InCuRh₂ (Fm3̄m) / DFT-r2SCAN / absorption of a small sphere in water (400 to 700 nm) 18 μm²/μm³ / absorption of a small sphere in water (700 to 1350 nm) 6.8 μm²/μm³
PtLi (P6̄m2) / DFT-r2SCAN / bulk modulus 126 GPa
PtLa (Pnma) / DFT-r2SCAN / permittivity at 633 nm (ε1) 6.5 / permittivity at 633 nm (ε2) 12
Ba2InGaN (P21/m) / r2SCAN+rVV10 (remark: metallic, and in good metals electrons carry most of the heat) / bulk over shear modulus 2.19 / longitudinal sound speed 3.33 km/s / transverse sound speed 1.77 km/s / mean sound speed 1.98 km/s / Debye temperature 191 K / minimum lattice thermal conductivity 0.40 W/(m K)
Ga₂MgSe₄ (I4̄) / r2SCAN+rVV10 / elastic constant (C16) 1.7 GPa
Zn₂AgPd₆ (Fmmm) / DFT-r2SCAN / mean Bader basin volume (Pd) 16.0 Å³ / mean Bader basin volume (Ag) 14.7 Å³ / mean Bader basin volume (Zn) 11.1 Å³
Er3Si3O10F (P21/c) / DFT-r2SCAN (remark: 4f levels left out) / calculated band gap 5.94 eV
Yb2PdGe6 (Amm2) / DFT-r2SCAN / mean Bader charge (Yb) 1.44 e / mean Bader charge (Pd) -0.87 e / mean Bader charge (Ge) -0.33 e
ordered Mg₀.₅Hg₀.₅I (R3̄m) / r2SCAN+rVV10 / energy above hull 129 meV/atom / cohesive energy 2.15 eV/atom / density 4.96 g/cm³ / formation energy with spin-orbit coupling -0.751 eV/atom
CoRuAl2 (Fm-3m) / DFT-r2SCAN / elastic constant (C11) 336 GPa / elastic constant (C12) 108 GPa / elastic constant (C44) 137 GPa
La2Y3Ge4 (P21/c) / DFT-r2SCAN / mean Bader charge (La) 1.42 e / mean Bader charge (Y) 1.59 e / mean Bader charge (Ge) -1.90 e
NiY₄Se₂S (P2/m) / DFT-r2SCAN / electrons per atom (filled shells, Y 4d) 2.1 / band centre from the Fermi level (filled shells, Y 4d) -2.89 eV / electrons per atom (filled shells, Ni 3d) 8.9 / band centre from the Fermi level (filled shells, Ni 3d) -1.99 eV / electrons per atom (filled shells, Se 4p) 4.7 / band centre from the Fermi level (filled shells, Se 4p) -4.51 eV
Zn₂IrSc (I4/mmm) / DFT-r2SCAN (remark: metallic, and in good metals electrons carry most of the heat) / electronic thermal conductivity by Wiedemann Franz at 300 K (PBEsol) 41 W/(m K) / bulk over shear modulus 2.68 / longitudinal sound speed 4.66 km/s / transverse sound speed 2.33 km/s / mean sound speed 2.61 km/s / Debye temperature 314 K / minimum lattice thermal conductivity 0.85 W/(m K)
PdCuTeO₆ (C2/c) / r2SCAN+U / nearest neighbours (Te–O) 1.92 Å / nearest neighbours (Cu–O) 1.97 Å / nearest neighbours (Pd–O) 1.98 Å
AmCuF₆ (Fm3̄m) / DFT-r2SCAN / energy above hull 17 meV/atom / cohesive energy 4.30 eV/atom / density 4.93 g/cm³ / formation energy with spin-orbit coupling -2.913 eV/atom
Bi₃PtPd₄Sr₂ (P4̄m2) / DFT-r2SCAN / volume 23.8 Å³/atom
Pt₂Ca₂Ba (I4/mmm) / DFT-r2SCAN / states at Fermi level with spin-orbit coupling 0.53 per eV per atom
SnGa₅Ca₅ (P6̄m2) / DFT-r2SCAN / mean Bader charge (Ca) 1.30 e / mean Bader charge (Ga) -0.82 e / mean Bader charge (Sn) -2.40 e
Ga₃Ru₂CoSc₃ (P6̄2m) / DFT-r2SCAN / nearest neighbours (Co–Ga) 2.49 Å / nearest neighbours (Ru–Ga) 2.65 Å / nearest neighbours (Sc–Ru) 2.74 Å
RuAl3 (Cmcm) / DFT-r2SCAN / elastic constant (C11) 200 GPa / elastic constant (C12) 89.7 GPa / elastic constant (C13) 73.5 GPa / elastic constant (C22) 308 GPa / elastic constant (C23) 88.8 GPa / elastic constant (C33) 257 GPa
Sn₄Pd₆La (P6̄m2) / DFT-r2SCAN / permittivity at 633 nm (ε1) -0.76 / permittivity at 633 nm (ε2) 18
MnRhCuAu (I-4m2) / DFT-r2SCAN / electrons per atom (filled shells, Mn 3d) 5.5 / band centre from the Fermi level (filled shells, Mn 3d) -2.90 eV / electrons per atom (filled shells, Rh 4d) 8.6 / band centre from the Fermi level (filled shells, Rh 4d) -1.95 eV / electrons per atom (filled shells, Cu 3d) 9.8 / band centre from the Fermi level (filled shells, Cu 3d) -2.44 eV
ScFe6Ga6 (Immm) / DFT-r2SCAN / site moments (Sc) -0.24 μB
IrCaP (I4₁md) / DFT-r2SCAN / plasma frequency 3.15 eV / rms Fermi velocity 3.72 ×10⁵ m/s / resistivity times mean free path 23.2 ×10⁻¹⁶ Ω m² / lowest plasma frequency 2.83 eV / highest plasma frequency 3.31 eV / resistivity times mean free path along best axis 19.1 ×10⁻¹⁶ Ω m²